Simulation summary

an extra Fe atom in hydrogenated amorphous silicon carbonitride (SiCN:H) with 39% H, charge 0, mean over cells' lowest sites by r2SCAN+rVV10 on r2SCAN geometries (remark: not checked against measurements; the glass is a bond-switching model) → E_sol vs. bulk Fe 2.03 eV, E_sol vs. isolated Fe atom -2.86 eV
IrAl (Pm-3m), substitutional Mo on the Al site by optB86b-vdW on r2SCAN geometries (remark: not checked against measurements) → heat of solution of molybdenum (references: bulk Mo and bulk Al) 3.61 eV
Ti2CN (I4_1/amd), Cl bound to the N vacancy, Cl adjacent to 6 Ti, 8 C, 4 N (vacancy creation included, Cl from HCl → H2 release, removed N to the pure element) by RPBE on rescaled r2SCAN geometries (remark: not checked against measurements) → solution energy without ZPE correction 4.04 eV, ZPE-corrected solution energy (ZPE from r2SCAN) 4.06 eV
TiC (Fm-3m), He bound to the C vacancy, 6 Ti and 12 C around He, counting the energy to form the vacancy, He dissolved from its own gas, removed C placed in a pure C reservoir by PBEsol on rescaled r2SCAN geometries (remark: not checked against measurements) → solution energy without ZPE correction 2.57 eV, ZPE-corrected solution energy (ZPE from r2SCAN) 2.62 eV
VN (P-6m2), Ir interstitial by PBEsol on r2SCAN geometries (remark: not checked against measurements; it pushes an atom of N off its site) → E_sol(Ir) vs. bulk Ir 13.49 eV
amorphous phase of Ga2O3, one Ne atom, lowest-energy solute site in one amorphous cell, centred 2.72 Å from the nearest atom of the solute-free host, minimum solute–host separation r(Ne–O) = 2.78 Å by r2SCAN+rVV10 (remark: not checked against measurements; a learned potential made the glass) → E_sol (vs. free gas, < 0 if bound) -0.11 eV, zero-point energy (ZPE) contribution to the energy of solution 0.02 eV
amorphous hydrogenated silicon-rich nitride (SiN:H) with 13 atomic percent hydrogen (simulation cell Si52N56H16), one N2 molecule, lowest-energy solute site in one amorphous cell, centred 2.24 Å from the nearest atom of the solute-free host, minimum solute–host separation r(N–H) = 2.14 Å by rev-vdW-DF2 on r2SCAN+rVV10 geometries (remark: not checked against measurements; the glass is a bond-switching model; for the intact gas, which may also react with the glass) → E_sol (vs. free gas, < 0 if bound) 0.17 eV
NbAl3 (I4/mmm), P interstitial, lowest-energy configuration, first shell of P: 5 Al + 3 Nb, host Al no longer on lattice sites, P chemical potential from P2 gas by PBEsol on rescaled r2SCAN geometries (remark: not checked against measurements) → solution energy without ZPE correction 2.72 eV, ZPE-corrected solution energy (ZPE from r2SCAN) 2.77 eV
ScAl (Pm-3m), substitutional Ti on the Sc site, element-rich limits at μi = μi(pure element) or where a vacancy formation energy reaches zero, other compounds neglected by DFT (r2SCAN) (remark: not checked against measurements) → heat of solution of bulk titanium at the Sc-rich limit 0.59 eV, heat of solution of bulk titanium at the Al-rich limit -0.40 eV
ZrSi2 (Cmcm), Ar bound to the Zr vacancy, Ar coordinated by 10 Si, vacancy formation energy included, Ar referenced to Ar gas and removed Zr to elemental Zr by DFT (r2SCAN) (remark: not checked against measurements) → solution energy without ZPE correction 8.47 eV, zero-point-corrected energy of solution ΔE_sol 8.52 eV
TiSi2 (Fddd), substitutional Re on the Ti site by DFT (r2SCAN) (remark: not checked against measurements) → heat of solution of rhenium (references: bulk Re and bulk Ti) 0.42 eV
excess Ru atom in non-crystalline Ge2As3Se5, charge 0 e, most stable site in each amorphous cell, cell-averaged by PBEsol on r2SCAN geometries (remark: not checked against measurements; a learned potential made the glass; the guest binds to a flaw of the glass in some cells; the glass settled further in some cells) → E_sol vs. bulk Ru -0.29 eV, E_sol vs. isolated Ru atom -8.06 eV
an extra Mn atom in amorphous Si2N2O, charge +2, Fermi level at mid-gap, mean over cells' lowest sites by PBEsol on r2SCAN geometries (remark: not checked against measurements; a learned potential made the glass; the guest binds to a flaw of the glass in some cells) → E_sol vs. bulk Mn 2.51 eV, E_sol vs. isolated Mn atom -2.05 eV
amorphous phase of TiSi2O6, one CO2 molecule, lowest-energy solute site in one amorphous cell, centred 2.98 Å from the nearest atom of the solute-free host, minimum solute–host separation r(O–Ti) = 2.88 Å by PBE0-D3(BJ) on r2SCAN+rVV10 geometries (remark: not checked against measurements; a learned potential made the glass; for the intact gas, which may also react with the glass) → E_sol (vs. free gas, < 0 if bound) -0.48 eV
an extra Ag atom in amorphous Zr2Al2O7, charge +1, Fermi level at mid-gap, mean over cells' lowest sites by HSE06 on r2SCAN geometries (remark: not checked against measurements; a learned potential made the glass) → E_sol vs. isolated Ag atom -0.73 eV
excess Nb atom in non-crystalline Si3N4, +1 charge state, Fermi level at the middle of the gap, averaged over supercells using the most stable site in each by DD-PBE0 on r2SCAN geometries (remark: not checked against measurements; a learned potential made the glass; the guest binds to a flaw of the glass in some cells) → E_sol vs. isolated Nb atom -5.21 eV
HfB2 (P6/mmm), substitutional Zn on the B site by DFT (r2SCAN) (remark: not checked against measurements; may not be converged with the cell's size) → heat of solution of zinc (references: bulk Zn and bulk B) 3.05 eV
TiN (Fm-3m), substitutional Ir on the Ti site by RPBE on r2SCAN geometries (remark: not checked against measurements) → heat of solution of iridium (references: bulk Ir and bulk Ti) 6.34 eV
Ti2N (P4_2/mnm), substitutional Ca on the Ti site, element-rich limits at μi = μi(pure element) or where a vacancy formation energy reaches zero, other compounds neglected by PBEsol on r2SCAN geometries (remark: not checked against measurements) → heat of solution of bulk calcium at the Ti-rich limit 3.04 eV, heat of solution of bulk calcium at the N-rich limit 0.83 eV
ZrC (Fm-3m), substitutional Re on the Zr site by PBEsol on r2SCAN geometries (remark: not checked against measurements) → heat of solution of rhenium (references: bulk Re and bulk Zr) 2.94 eV
amorphous GeS2, one CH4 molecule, at one cell's lowest site, centred 3.28 Å from the nearest atom of the undisturbed glass, closest contact H to S 2.98 Å by PBE0-D3(BJ) on r2SCAN+rVV10 geometries (remark: not checked against measurements; a learned potential made the glass) → E_sol (vs. free gas, < 0 if bound) -0.32 eV
TiAl3 (I4/mmm), substitutional Cd on the Ti site by optB86b-vdW on r2SCAN geometries (remark: not checked against measurements) → heat of solution of cadmium (references: bulk Cd and bulk Ti) 2.69 eV
Nb4N3 (I4/mmm), In interstitial by DFT (r2SCAN) (remark: not checked against measurements) → E_sol(In) vs. bulk In 7.75 eV
WC (P-6m2), B trapped at a vacancy of W, B next to 2 C, including the vacancy's formation, B taken from α-rhombohedral B, removed W referred to the pure element by PBEsol on rescaled r2SCAN geometries (remark: not checked against measurements) → solution energy without ZPE correction 5.63 eV
TiSi (Pnma), Cd on Ti's site, rich limits set by the pure elements or spontaneous vacancies, ignoring other compounds by RPBE on r2SCAN geometries (remark: not checked against measurements) → heat of solution of bulk cadmium at the Ti-rich limit 3.73 eV, heat of solution of bulk cadmium at the Si-rich limit 2.25 eV
WN (Pm-3m), substitutional Ge on the N site, element-rich limits at μi = μi(pure element) or where a vacancy formation energy reaches zero, other compounds neglected by PBEsol on r2SCAN geometries (remark: not checked against measurements) → heat of solution of bulk germanium at the W-rich limit 3.65 eV, heat of solution of bulk germanium at the N-rich limit 4.74 eV
Ta2C (P-3m1), Na on Ta's site by DFT (r2SCAN) (remark: not checked against measurements) → heat of solution of sodium (references: bulk Na and bulk Ta) 4.54 eV
Ru2Al3 (I4/mmm), substitutional Na on the Ru site by PBEsol on r2SCAN geometries (remark: not checked against measurements) → heat of solution of sodium (references: bulk Na and bulk Ru) 3.39 eV
Ti3SiC2 (P6_3/mmc), substitutional Li on the Ti site, lowest-energy inequivalent site by RPBE on r2SCAN geometries (remark: not checked against measurements) → heat of solution of lithium (references: bulk Li and bulk Ti) 2.87 eV
excess Zn atom in non-crystalline Na2Si2O5, +1 charge state, Fermi level at the middle of the gap, averaged over supercells using the most stable site in each by HSE06 on r2SCAN geometries (remark: not checked against measurements; a learned potential made the glass) → E_sol vs. isolated Zn atom -0.45 eV
Ta5N6 (P6_3/mcm), F bound to the Ta vacancy, energetically most favorable Ta site, F adjacent to 2 Ta and 4 N, including the cost of creating the vacancy, relative to gas-phase F2 and elemental Ta by DFT (r2SCAN) (remark: not checked against measurements; the real crystal is probably full of vacancies, unlike this ideal one; a site further from the vacancy may bind it more) → solution energy without ZPE correction -0.57 eV, zero-point-corrected energy of solution ΔE_sol -0.52 eV
RhSi (Pnma), substitutional In on the Rh site, element-rich limits at μi = μi(pure element) or where a vacancy formation energy reaches zero, other compounds neglected by DFT (r2SCAN) (remark: not checked against measurements) → heat of solution of bulk indium at the Rh-rich limit 2.99 eV, heat of solution of bulk indium at the Si-rich limit 1.29 eV